Calculated properties

At the HSE06+D3(BJ) level, Ti3TeSe (Cmcm) shows a density of states within about 0.4 eV of the Fermi level of 0.410 states/eV per atom, a shear modulus (Hill average) of 55.95 GPa, a Young's modulus (Hill average) of 134.6 GPa, a highest zone-centre vibration of the computed cell of 339.5 cm⁻¹, an energy of mixing from Ti3Te2 and Ti3Se2 in the I4/mmm structure of 19.58 meV/atom and a Poisson's ratio (Hill average) of 0.203.
At the HSE06 level, Mg₂HfZr₇Zn₂ (I4mm) shows a density of states within about 0.4 eV of the Fermi level of 0.614 states/eV per atom.
At the r2SCAN level, Cu4Ni2Sn3Sb3 (R32) (+3% biaxial strain in the (11-20) plane, other dimensions held) shows a density of states within about 0.4 eV of the Fermi level of 0.414 states/eV per atom, an energy relative to the unstrained cell of 20.96 meV/atom and a mean in-plane stress, positive in tension of 5.608 GPa.
According to vdW-DF-C09, Ca₄ZnCd₃Si₄ (Imm2) has a density of states within about 0.4 eV of the Fermi level of 0.229 states/eV per atom.
According to BEEF-vdW, CaAgSn (C2) has a density of states within about 0.4 eV of the Fermi level of 0.338 states/eV per atom.
At the PBEsol level, Ba₂SrCa₇Zn₂ (I4mm) (lattice parameters set to Ba₂SrCa₇Mg₂ values) shows a density of states within about 0.4 eV of the Fermi level of 1.191 states/eV per atom.
According to HSE06, Ca₂O₂Br₃ (C2/m) has a density of states within about 0.4 eV of the Fermi level of 0.339 states/eV per atom and a highest zone-centre vibration of the computed cell of 1218 cm⁻¹.
At the HSE06 level, Rb₂In₂PbSn (P4mm) (remark: doubtful) shows a density of states within about 0.4 eV of the Fermi level of 0.211 states/eV per atom.
At the mBEEF level, TaIn₂F₈ (C2/m) shows a density of states within about 0.4 eV of the Fermi level of 0.052 states/eV per atom.
At the HSE06 level, Cu₂Ti₄SbP₅ (Fmm2) shows a density of states within about 0.4 eV of the Fermi level of 0.339 states/eV per atom.
At the r2SCAN level, ZrTi₃Mo₆Cr₂ (R3m) (lattice parameters set to Hf₃ZrMo₆Cr₂ values) shows a density of states within about 0.4 eV of the Fermi level of 0.676 states/eV per atom.
According to HISS+SOC, LaLuNi₆Cu₄ (P6/mmm) has a density of states within about 0.4 eV of the Fermi level of 0.343 states/eV per atom and an energy of mixing from LaNi3Cu2 and LuNi3Cu2 in the P6/mmm structure of 4.199 meV/atom.
According to PBEsol, Mo₂Si (I4/mcm) has a density of states within about 0.4 eV of the Fermi level of 0.736 states/eV per atom.
According to SCAN+rVV10, Nb₄TeSe (Imma) has a density of states within about 0.4 eV of the Fermi level of 0.572 states/eV per atom and an energy of mixing from Nb2Se and Nb2Te in the P4/nmm structure of 1.943 meV/atom.
At the HISS level, SrLa₂InN (P4/mmm) shows a density of states within about 0.4 eV of the Fermi level of 0.333 states/eV per atom.
At the BEEF-vdW level, CrTiHfN₃ (Imm2) shows a density of states within about 0.4 eV of the Fermi level of 0.387 states/eV per atom, a spin polarisation near the Fermi level of -13.67 % and a largest spin moment on one atom of 2.435 μB.
At the PBEsol level, WTi₂O₆ (C2) shows a density of states within about 0.4 eV of the Fermi level of 0.509 states/eV per atom, a spin polarisation near the Fermi level of 8.81 %, a shear modulus (Hill average) of 9.01 GPa, a Young's modulus (Hill average) of 25.93 GPa, a largest spin moment on one atom of 0.306 μB and a Poisson's ratio (Hill average) of 0.439.
At the SCAN+rVV10 level, Ca2Os2SiGeC (Cm) shows a density of states within about 0.4 eV of the Fermi level of 0.332 states/eV per atom and an energy of mixing from Ca2Os2Ge2C and Ca2Os2Si2C in the C2/m structure of -0.313 meV/atom.
According to r²SCAN+SOC, Pd₁₀ZnIn (C2/m) has a density of states within about 0.4 eV of the Fermi level of 0.988 states/eV per atom.
At the rev-vdW-DF2 level, Cd₂GeSn₃Se₆ (C2/m) shows a density of states within about 0.4 eV of the Fermi level of 0.166 states/eV per atom and a highest zone-centre vibration of the computed cell of 146.4 cm⁻¹.
According to r2SCAN, Pb₄Se₅S₃ (Cm) has a density of states within about 0.4 eV of the Fermi level of 0.505 states/eV per atom, a highest zone-centre vibration of the computed cell of 250.2 cm⁻¹ and an energy of mixing from PbS2 and PbSe2 in the Fd-3m structure of 1.341 meV/atom.
At the HSE06 level, Mg₃Hf₃NiPd₅ (Cmm2) shows a density of states within about 0.4 eV of the Fermi level of 0.438 states/eV per atom.
According to HSE06, Sr₂Ir₂SnSi (P4mm) (remark: doubtful: it relaxed to a cell whose proportions differ from the given one's by over 8%) has a density of states within about 0.4 eV of the Fermi level of 0.435 states/eV per atom and a highest zone-centre vibration of the computed cell of 377.5 cm⁻¹.
According to PBEsol, Ge13C (I-4m2) (+1% biaxial strain in the (001) plane) has a density of states within about 0.4 eV of the Fermi level of 0.113 states/eV per atom, an energy relative to the unstrained cell of 1.756 meV/atom and a mean in-plane stress, positive in tension of 1.246 GPa.
According to HSE06, Hf₃Au₆Zn₂Ga (Immm) has a density of states within about 0.4 eV of the Fermi level of 0.262 states/eV per atom.
According to HSEsol, Ba6Co2NiGe3 (Cm) has a density of states within about 0.4 eV of the Fermi level of 0.416 states/eV per atom, a spin polarisation near the Fermi level of 2.71 % and a largest spin moment on one atom of 1.947 μB.
According to PBEsol, Al₃CuNi₂ (Imma) has a density of states within about 0.4 eV of the Fermi level of 0.392 states/eV per atom, a shear modulus (Hill average) of 72.86 GPa, a Young's modulus (Hill average) of 185.3 GPa, a highest zone-centre vibration of the computed cell of 390.1 cm⁻¹, an energy of mixing from AlCu and AlNi in the P6/mmm structure of -10.66 meV/atom and a Poisson's ratio (Hill average) of 0.272.
At the OFR2 level, Nb4VZn (Amm2) shows a density of states within about 0.4 eV of the Fermi level of 1.099 states/eV per atom.
At the LDA level, Ta₂Sn₂S₇Se (P3m1) (uniaxial strain ∥ [112̄0]: -0.75%) shows a density of states within about 0.4 eV of the Fermi level of 0.312 states/eV per atom.
At the HSE06 level, RuPt₂ (Cmcm) shows a density of states within about 0.4 eV of the Fermi level of 1.086 states/eV per atom.
According to PBEsol, Co₄PdPt₃ (I4/mmm) has a density of states within about 0.4 eV of the Fermi level of 1.182 states/eV per atom, a spin polarisation near the Fermi level of -58.63 %, a shear modulus (Hill average) of 119.0 GPa, a Young's modulus (Hill average) of 306.4 GPa, a highest zone-centre vibration of the computed cell of 259.6 cm⁻¹ and a largest spin moment on one atom of 1.868 μB.
According to r2SCAN, ZnGaSnSb3 (Imm2) (remark: doubtful) has a density of states within about 0.4 eV of the Fermi level of 0.065 states/eV per atom.